Simulation summary

compound	space group	case	functional	remark	result
CrMoAs2	Pmc21	-	HSE06	doubtful: it includes the strain energy of another functional's geometry	formation enthalpy 0.03 eV per atom
tetragonal Ni₂Ru₂Mo	No. 107	lead substituting for molybdenum, 1 in 5	HSE06	-	electronic DOS in a window of about ±0.4 eV centered on the Fermi energy 0.824 states/eV per atom
orthorhombic Pd₂B	No. 58	indium substituting for palladium, 1 in 16	PBEsol	-	electronic DOS in a window of about ±0.4 eV centered on the Fermi energy 0.239 states/eV per atom
monoclinic Al₃Cu₇Ca₂	No. 10	silicon substituting for aluminum (next to 2 Al and 6 Cu), 1 in 6	r2SCAN	-	unit-cell parameter a 5.164 Å; lattice constant b 4.060 Å; lattice parameter c 8.894 Å; avg. dopant–NN distance (8 neighbors) 2.539 Å; per-atom volume change ΔV/V_0 -1.105 %
monoclinic ZrTl₄Se₄	No. 12	two-dimensional crystal, 1 layer	HSE06	-	computed direct gap E_g,dir 1.986 eV
InAu2SbBi2	R3m	(11-20) surface, 9.4 Å film	mBEEF	-	WF 4.46 eV
Mg2PdGa3	P63/mmc	(10-10) surface, 13.6 Å film	r2SCAN	-	computed E_g 0.00 eV
orthorhombic PtNbGe	No. 62	-	rev-vdW-DF2	doubtful: it includes the strain energy of another functional's geometry	formation enthalpy -0.53 eV per atom
InAgAu	-	(001)-cut slab, about 9 Å thick	HSE06	-	electronic DOS in a window of about ±0.2 eV centered on the Fermi energy 0.228 states/eV per atom
Hf3Rh4In	R-3m	-	PBEsol	-	electronic DOS in a window of about ±0.4 eV centered on the Fermi energy 0.708 states/eV per atom
tetragonal In₁₂ScSr₃	No. 123	neutral scandium on the strontium site (site 2 of 2), 32-atom cell	LDA	-	electronic DOS in a window of about ±0.4 eV centered on the Fermi energy 0.540 states/eV per atom
MnAl6	Cmcm	Pt substituting for Al (site 2 of 3), 1 in 24	r2SCAN	-	unit-cell parameter a 7.441 Å; lattice constant b 6.413 Å; lattice parameter c 8.757 Å; avg. dopant–NN distance (11 neighbors) 2.710 Å; per-atom volume change ΔV/V_0 -0.125 %